H-covered Si(111), reaction Si3H8(g) + H* → SiH3* + Si2H6(g) (exchange with a surface group; the molecule's Si atom gives one of its own H atoms to the leaving group, and takes the surface's) at a surface Si atom, 1.15 nm² cell by HSE06-D3(BJ)//r2SCAN+rVV10 (remark: not checked against measurements; a higher saddle may lie on the way) → energy barrier measured from the adsorbed state 1.75 eV, TS energy vs. separated reactants 1.28 eV, reverse activation energy from the adsorbed products 2.00 eV, Ea,overall incl. desorption (largest energy increase from any state to a later one) 1.75 eV
α-cristobalite SiO2(101) with 4.9 single silanols per nm², etch step (*O)2SiF2 + HBr(g) → (*O)SiBrF2 + *OH (HBr breaking the Si-O back bond; once the site has reacted with 1 HF), 1.63 nm² cell by HSE06-D3(BJ)//r2SCAN+rVV10 with a CCSD(T) cluster correction (remark: r2SCAN+rVV10 missed its lab check on barriers) → activation energy Ea with respect to the adsorbed reactant state 1.76 eV, ETS (relative to separated reactants) 1.33 eV, reverse barrier height 0.96 eV